- Sc/Mo co-substituted Pca2₁ Hf0.5Zr0.5O2 (Sc on 12.5% of cation sites, Mo on 6.25% of cation sites), cell and ions relaxed to zero stress, single Hf13Zr13Sc4Mo2O64 SQS cell: r²SCAN+rVV10 mean Born effective charge on Sc atoms 4.08 e, mean Born effective charge on Hf atoms 5.30 e, mean Born effective charge on Zr atoms 5.35 e, mean Born effective charge on Mo atoms 6.24 e, mean Born effective charge on O atoms -2.61 e
- polar orthorhombic (Pca21) ZrO2 with Sc on 6.25% of the cation sites and W on 3.12% of the cation sites, stress-free, one quasi-random Zr29Sc2WO64 cell: r²SCAN+rVV10 mean Born effective charge on Sc atoms 4.09 e, mean Born effective charge on Zr atoms 5.38 e, mean Born effective charge on W atoms 6.78 e, mean Born effective charge on O atoms -2.67 e